Computed values

According to r2SCAN, the head-to-tail 90° domain wall on (011) in polar orthorhombic (Pca21) ZrO2 (a twin that exchanges b and c, by the operation (-a,c,b)) (remark: not checked against measurements) has a wall energy of 524.2 mJ/m², a barrier for the whole wall to move one step (with oxygen staying in its cation tetrahedron) of 95.5 mJ/m² and a change in polarization across the wall (with oxygen staying in its cation tetrahedron) of 73.1 μC/cm². At the HSE06 on r²SCAN+rVV10 geometries level, the 180° polarization domain wall on the (100) plane of orthorhombic Hf0.5Zr0.5O2 (space group No. 29, Pca2_1) (with the tetragonal pattern kept and the polar layers in register, cations ordered in planes that alternate along c, at +1% biaxial strain across the polar axis) (remark: not checked against measurements; the cell's two walls differ) shows a wall energy of 171.7 mJ/m² and a barrier for the whole wall to move one step (with oxygen staying in its cation tetrahedron) of 109.1 mJ/m².